Computed values

* wurtzite AlN (P63mc), O on N's site next to a vacancy of Al, charge +1, spin 3/2, about Cs symmetry, nucleus: Al with 4 N at 1.88 to 1.90 Å, 1.9 Å from the atom with the most spin, mean of 2 alike: HSE06 (remark: a state with opposed spins is lower; the ground state is unsure; the isotropic part lacks core polarization) ²⁷Al principal hyperfine constant A_ii (smallest in magnitude) -7.89 MHz, aluminum-27 A-tensor principal value ranked second by magnitude -9.05 MHz, aluminum-27 A-tensor principal value with the largest magnitude -9.33 MHz
* alpha-Al2O3, Ge_Al–V_O complex, charge -2, spin 1/2, about C1 symmetry, nucleus: Al with 5 O at 1.78 to 2.19 Å, 2.36 Å from the atom with the most spin: HSE06 (remark: the isotropic part lacks core polarization) ²⁷Al principal hyperfine constant A_ii (smallest in magnitude) 92.9 MHz, aluminum-27 A-tensor principal value ranked second by magnitude 93.4 MHz, aluminum-27 A-tensor principal value with the largest magnitude 111 MHz